NaFe₄Sb₁₂ skutterudite; r2SCAN meta-GGA; bulk modulus 71 GPa; vs measured: bulk modulus 85 GPa (filled skutterudite, compression to 9.5 GPa)
hexagonal Mn₃Al₁₀ (P6₃/mmc, No. 194), double counting: fixed, bands: r2scan, kelvin: 600; r2SCAN+DMFT at 600 K with a fixed double counting, paramagnetic; paramagnet's gap by DMFT 0.0 eV; paramagnet's largest lasting local moment along one axis by DMFT 0.87 μB; largest instantaneous local moment along one axis by DMFT 2.06 μB
rhombohedral LuZrO₃F (R3̄m, No. 166); r2SCAN meta-GGA; energy above competing phases 49 meV/atom
tetragonal Ga₂O₃ (I4/m, No. 87), spin-unpolarized; r2SCAN meta-GGA; density 5.47 g/cm³; cohesive energy 4.86 eV/atom; vs measured: Ga2O3 (alpha, R-3c): density 6.44 g/cm³; Ga2O3 (β, monoclinic, C2/m): cohesive energy 4.9031 eV per atom (0 K)
Co3Si5 (I4/m); r2SCAN+DMFT at 600 K with a fixed double counting; magnetic ions' share of the states at the poorer edge of the gap by DMFT, taken as 0 if there is no gap or a wide band sets it 0.00 %
tetragonal TaMoO₄ (P4̄2₁m, No. 113); r2SCAN+U; lead of the best altermagnetic order over the best other -3.3 meV per magnetic atom
tetragonal ZnFeAuSe₃ (P4/nmm, No. 129); r2SCAN+rVV10; largest atomic moment 2.94 μB; magnetisation 0.00 T; size of the spin polarisation at Fermi level 0.00 %; lead of parallel spins over the best other order -326 meV per magnetic atom
triclinic Pt₃P₄ (P1̄, No. 2); r2SCAN+rVV10; volume 15.8 Å³/atom
hexagonal Ba₂CrRuO₆ (P6̄m2, No. 187); r2SCAN meta-GGA; net moment 0.00 μB/atom
tetragonal Cu₂GaBS₄ (I4̄2m, No. 121); the RPA on the rivals' mixture (on r2SCAN's orbitals); energy above the rivals' mixture by the RPA 48 meV per atom
Ca3SiSe5 (Pnma); r2SCAN meta-GGA; density 3.90 g/cm³; energy above competing phases 129 meV/atom; cohesive energy 4.21 eV/atom
monoclinic As₂TeS₂ (C2, No. 5); r2SCAN+rVV10; volume 26.4 Å³/atom